- inward diffusion of O at the Al/Co-terminated CoAl(110) surface, the most weakly bound atom of an adsorbed layer of 10.3 O atoms/nm² (7 per cell), with the others left on the surface, from its most stable site up to 2.15 Å deep to that 2.15 to 4.3 Å deep: rev-vdW-DF2 (remark: not checked against measurements; metastable, as a structure with another adatom moved lies lower; not the effective barrier, as the route passes a lower minimum that would trap the atom) transition-state energy relative to the initial state, excluding zero-point energy 1.33 eV
- HfZrO4 (space group Pc), N on O's site next to Sc on Hf's site, polar orthorhombic phase, Hf and Zr in alternate (001) planes, charge +3, spin 1/2, on the O site with 2 Hf and 1 Zr at a mean 2.11 Å, about C1 symmetry, nucleus: Hf with 6 O at 2.05 to 2.23 Å and 1 N at 2.30 Å, 2.3 Å from the atom with the most spin: HSE06 net unpaired spin inside the atomic Voronoi polyhedron 0.002 electrons, integrated d spin density inside the atomic PAW sphere 0.002 electrons